First-principles data

With HISS, we obtain for the V_O-Sc_Hf associate in ordered Hf₀.₅Zr₀.₅O₂ (Pc) (on the O site with 2 Hf + 1 Zr neighbours at a mean 2.11 Å, net spin 1 μB at charge 0 and 0 μB at charge -1, in a metastable form at charge -1) (remark: such values missed their lab check) a vertical emission energy for radiative electron capture at charge state 0 of 0.43 eV and a vertical excitation energy from the defect level to the CBM, initial charge state -1 of 2.33 eV.
Calculations on the recoil ejection of HfS from the surface of reconstructed bare m-HfO₂ (001) doped with S on O sites (11.4 nm⁻²) (kick along the outward normal to the group HfS as a whole with ligands that it shared with its neighbours, which has 2 Hf-O, 4 Hf-S and 2 S-Hf bonds to the surface and whose Hf lies 1.36 Å below the highest atom, 1.06 nm² cell at 0 K, one trajectory after a recoil of 19.54 eV) with r2SCAN molecular dynamics yield a mag. moment on the HfS (atomic spheres, 301.03 fs) of 0.00 μ_B and a mag. moment on the HfS (atomic spheres, 349.03 fs) of 0.00 μ_B.
Calculations on Pt-site Fe impurity at the 60° dislocation (b = 1/2⟨110⟩) in Pt (Fm3̄m) (Burgers vector 1/2⟨110⟩, line along ⟨110⟩, glide plane (111), one defect per 8.3 Å of line) with r2SCAN on PBEsol geometries (remark: this method missed its lab check in other metals; relaxed with another moment than this method's) yield a binding energy to the dislocation (positive = attractive) of 0.00 eV.
Calculations on PH₃/Cl-covered GaN(0001), 3 Cl per 4 top Ga (coverage 0.95 per nm², intact) with RPBE-D3//r2SCAN+rVV10 (remark: not checked against measurements; the slab has an unscreened polarization field; at best metastable, as a reacted form is lower in r2SCAN+rVV10; a bond of the surface opens) yield an adsorption energy, negative when adsorption is favourable of -0.38 eV.
With HSE06 on r2SCAN+rVV10 geometries, we obtain for HfO₂ with the monoclinic P21/c structure and 12.5% cationic substitution by Ce (clamped to the polar phase's (001) plane at -2% biaxial strain, in its own lowest orientation, one quasi-random Hf28Ce4O64 cell) (remark: not checked against measurements; the monoclinic phase is strongly distorted) an energy above the polar Pca2_1 film of -34.0 meV per formula unit.
With HSE06 on r2SCAN geometries, we obtain for an In atom (bonded to 5 O and 1 H; to 5 O without the defect; 1.91 Å from the defect) at interstitial H (charge -1; as H on metal; nearest metals Zn at 1.7 Å, In at 1.9 Å, In at 2.2 Å, In at 2.8 Å and In at 3.2 Å) in amorphous multicomponent oxide with In, Ga and Zn cations in a mole ratio of 3:1:2 (remark: such values missed their lab check, which had only other elements; a learned potential made the glass; usually not the lowest form at this charge) a ¹¹⁵In nuclear quadrupole coupling constant (C_Q) of -313 MHz.
With r2SCAN ΔSCF, we obtain for a Ga atom (neighbours O at 1.83, 1.83 and 1.85 Å; H at 1.60 Å; nearest metal Ga at 2.69 Å; 1.6 Å from the defect) at interstitial H (charge -1; as H on metal; nearest metals Ga at 1.6 Å, Ga at 2.0 Å, Ga at 3.1 Å, Ga at 3.6 Å and Ga at 3.6 Å) in Ga₂O₃ in the amorphous phase (remark: not checked against measurements; a learned potential made the glass; usually not the lowest form at this charge; without the cell's charged background, about 0.2 eV higher per unit of positive charge) a Ga 2p binding energy relative to the average for gallium in the defect-free film of -0.47 eV.
With HSE06 on r2SCAN+rVV10 geometries, we obtain for monoclinic (P21/c) HfO2 with Al on 6.25% of the cation sites and H on 3.12% of the anion sites (stress-free, one quasi-random Hf30Al2O62H2 cell) (remark: not checked against measurements) a highest occupied electronic level measured from that of the polar Pca2_1 structure, with energies lined up at the anions of 0.30 eV and a conduction band edge relative to that of the polar Pca21 phase, with levels aligned at the anions of -0.09 eV.
With HSE06, we obtain for C on Si's site next to F on C's site in 4H-SiC (P63mc) (on the hexagonal site of Si and the quasi-cubic site of C, and after taking an electron on the hexagonal site of C and the hexagonal site of Si, net spin 1 μB at charge -2 and 0 μB at charge -3, in a metastable form at charge -3) (remark: one charge is never the lowest (negative U); such energies were too low in their lab check) a vertical excitation energy from the defect level to the CBM, initial charge state -3 of 0.49 eV and a vertical optical emission energy, defect to valence band, charge -3 before capture of 2.65 eV.
With PBEsol on r2SCAN+rVV10 geometries, we obtain for a zero-bias MIM junction of FE HfO₂(001) (Pca2_1) with Mo(110) on both sides (8 cation planes thick, bcc Mo strained to fit the film, abrupt single-domain model, polarization counted from cubic fluorite, with 1/2 H added for each outermost cation at its top interface, at the bottom electrode) (remark: the same calculation in r2SCAN+rVV10 missed its lab check; includes any change in the interface's bonding) a Φ_n(P away from electrode) − Φ_n(P toward electrode) of -0.42 eV.
With ωB97X-D3(BJ), we obtain for the insertion reaction IrCl(CO)₃ + SiF₂ → Ir(SiClF₂)(CO)₃ in the gas phase a q(Ir) (Hirshfeld, product) of -0.09 e and a q(Si) (Hirshfeld, product) of 0.34 e.
With rev-vdW-DF2//r2SCAN+rVV10, we obtain for a neutral Bi atom on Si's site in Si(001)-(2×1):Br (2.36 nm² cell) (remark: r2SCAN+rVV10 missed its lab check) a segregation energy from layer 9 to layer 6, negative if favorable of 0.00 eV and an E_seg(L9→L1), that site's Br going to ½ Br₂(g), negative if favourable of -0.64 eV.
Calculations on an O atom (bonded to 2 Ga and 1 Zn; 3.94 Å from the defect) at interstitial H (charge -1; as a hydroxyl; nearest metals Ga at 2.4 Å, Ga at 2.6 Å, Ga at 2.7 Å, Zn at 3.0 Å and Ga at 3.2 Å) in amorphous Ga-Zn-O with Ga:Zn = 5:1 with r2SCAN (remark: such values missed their lab check; a learned potential made the glass; metals trap two of the electrons) yield a ¹⁷O C_Q of 4.42 MHz and a quadrupolar asymmetry of 0.31.
With LDA, we obtain for sphalerite-type GaN with Be and Sn occupying 12.5% and 12.5% of the cation sublattice, respectively (stress-free, one quasi-random Ga36Be6Sn6N48 cell) (remark: not checked against measurements) a lattice constant a of 4.450 Å.
Calculations on boundary diffusion of the substitutional-S/Al-site-vacancy pair along the Σ3 (112) symmetric tilt boundary with [11̄0] tilt axis in CsCl-type IrAl with r2SCAN (remark: not checked against measurements) yield a defect segregation energy with respect to bulk IrAl (negative = bound) of -1.13 eV.
Calculations on the reaction MoOCl4(g) + Si3H8(g) → MoSi2(s) + SiCl4(g) + 3 H2(g) + H2O(g) with CCSD(T) with measured sublimation enthalpies and rev-vdW-DF2's formation energy of the solid yield an enthalpy of reaction at 298 K of -6.28 eV.
Calculations on atomic F adsorbed on Ru/Si-terminated CsCl-type RuSi(110) precovered with 4.1 F per nm² (0.97 nm² cell) with rev-vdW-DF2 yield a minimum bond length from adsorbed-species fluorine to surface silicon of 1.63 Å.
With rev-vdW-DF2, we obtain for Si₂H₆ on (010)-oriented NiSi with a mixed Ni/Si terminating layer (crystal axes chosen so that b < a < c) (remark: an adsorbate has partly split) a r(Si–Si) within the adsorbate of 2.80 Å.
With r2SCAN+rVV10, we obtain for a loss peak (mostly the antisymmetric C-H stretch of CH2 bonded to two C) in the infrared difference spectrum (after less before, reacting groups only, field normal to the surface, 20 cm-1 line width) of the step O-H* + O-Si(nPr)Cl2* → (O)2Si(nPr)Cl* + HCl (earlier: Si(nPr)Cl3 binds at O-H and loses Cl as HCl) on amorphous SiO2 with 4.1 OH per nm² (1.5 nm² cell) (remark: such values missed their lab check in r2SCAN+rVV10; one small patch, and a learned potential made the glass; the product may have lower forms) a harmonic frequency of 3062 cm^-1.
Calculations on the reaction ZnEt2 → ZnEt* + Et* (dissociative adsorption) on monolayer MoS2, with one top S in 16 missing (1.40 nm² cell) with r2SCAN+rVV10 yield a QTAIM (Bader) charge of the reacting Mo atom at the transition state of 1.21 e, a QTAIM (Bader) charge of the reacting S atom at the transition state of -0.82 e, a QTAIM (Bader) charge of the reacting Zn atom at the transition state of 0.86 e and a QTAIM (Bader) charge of the reacting C atom at the transition state of -0.35 e.
Calculations on S substitution for Ir at the coincidence-lattice interface between IrAl(110) and O-terminated α-quartz SiO₂(0001) (one solute atom per 1.27 nm², matched at 10:6 surface cells, rotated by 0°, SiO2 strained by 1.4% and -0.6%) with r2SCAN (remark: not checked against measurements; an idealized interface, with no sites tried inside the SiO2; the partner has distorted; the host has moments that may be an artifact; the fracture surfaces are metastable; the conductor would break within itself first; the bare oxygen-rich face may have a lower form) yield a free-surface segregation energy from a substitutional site in bulk IrAl (negative if bound), solute on the IrAl fracture surface of -6.59 eV.
With ωB97X-D3(BJ), we obtain for the gas-phase reaction Mo(CO)5 + Si(OH)(OSiH3)3 → MoH(OSi(OSiH3)3)(CO)5 (second reactant: a molecular model of a lone silanol; surface modeled: silica) (remark: the path may end in a higher isomer of the product) a zero-point energy correction to the reaction enthalpy of -5.2 kJ mol⁻¹.
Calculations on an O atom (neighbours Zn at 1.93 Å (which has 4 O), Zn at 1.97 Å (4 O), In at 2.11 Å (6 O), Zn at 2.11 Å (4 O)) in amorphous In-Zn-O with In:Zn = 1:1 (defect-free, quenched sample 5) with LAK ΔSCF on r2SCAN geometries (remark: not checked against measurements; a learned potential made the glass) yield an O 1s binding energy relative to the average for oxygen in the defect-free film of 0.08 eV.
Calculations on gaseous GeF2Br (name: bromodifluorogermyl radical) with binary-encounter-Bethe (BEB) theory on G0W0 levels//ωB97X-D3(BJ) (remark: this method missed its lab check) yield a maximum total electron-impact ionization cross section of 8.98 Å².
With PBEsol, we obtain for polar orthorhombic (Pca21) HfO2 with Ba on 6.25% of the cation sites and compensating vacancies on 3.12% of the O sites ((111) film at +2% biaxial strain, one quasi-random Hf30Ba2O62 cell, uniform polarization reversal with oxygen crossing the cation planes, through Pbcm) (remark: not checked against measurements) an energy barrier to polarisation reversal, ΔE_b of 148.6 meV per formula unit, a total energy change on polarization reversal with the dopant configuration frozen of 6.3 meV per formula unit and a half the switched polarization along c of 71.5 μC cm⁻².
Calculations on a Ru atom (bonded to 4 O) of intact adsorbed RuO4 on bare InP(110) (coverage 0.68 per nm²) with PBEsol ΔSCF on r2SCAN+rVV10 geometries (remark: its lab check passed, but had no case like this; partly dissociated, with a bond stretched by over 18%; its calibration, in a metal, may not carry over; at best metastable, as a reacted form is lower; less sure, as electrons probably drifted into a level that the hole pulls down; less sure for a transition metal in a compound) yield a Ru 3d5/2 core-level binding energy (CLBE, from the surface's pre-adsorption vacuum level, aligned to one measured peak) of 286.46 eV.
Calculations on boron diffusion along the Σ5 (210)[001] symmetric tilt grain boundary in fcc iridium with RPBE (remark: the same calculation in r2SCAN missed its lab check) yield a barrier to interstitial diffusion of B along [001] of 1.46 eV and a barrier to interstitial diffusion of B along [12̄0] of 1.89 eV.
Calculations on the transformation of NH₂OH plus Si(GeH₃)₄ into Si(GeH₃)₃(ONH₂) plus GeH₄ under aqueous conditions (undissociated molecules at 1 mol/L in pure water, no explicit solvent) with r2SCAN-D4/SMD//B3LYP-D4 (remark: checked against only a few measurements) yield a Δ_rG(25 °C) of -29.5 kJ mol⁻¹.
Calculations on W(C₆H₆)₂(g) + 2 SiHCl₃(g) + 2 H₂(g) → WSi₂(s) + 2 C₆H₆(g) + 6 HCl(g) with CCSD(T) with measured sublimation enthalpies and rev-vdW-DF2's formation energy of the solid yield an enthalpy of reaction at 298 K of 1.03 eV.
Calculations on the point defect N_S in stibnite (Sb₂S₃) (on the 4c site with 3 Sb neighbours at a mean 2.75 Å) with DD-RSH-CAM (remark: this charge state isn't settled) yield a distance between N and its nearest neighbor Sb in the -1 charge state of 2.09 Å and an off-center distance of the N dopant, charge state -1 of 0.72 Å.
Calculations on Ga on Mg's site next to a vacancy of Mg in MgO (Fm-3m) (charge 0, spin 1/2, about Cs symmetry, nucleus: O with 6 Mg at 2.08 to 2.14 Å, 2.93 Å from the atom with the most spin) with r2SCAN on HSE06 geometries (remark: HSE06, which gave the structure, may spread the hole too far) yield a quadrupolar coupling constant χ of oxygen-17 of -0.86 MHz and a N↑ − N↓ in the atom's Voronoi cell of 0.040 electrons.
Calculations on GaEt3 adsorbed on Si(111), with one Cl on each top Si atom (coverage 0.87 per nm², intact) with HSE06-D3//r2SCAN+rVV10 (remark: not checked against measurements) yield an adsorption energy, negative when adsorption is favourable of -0.58 eV.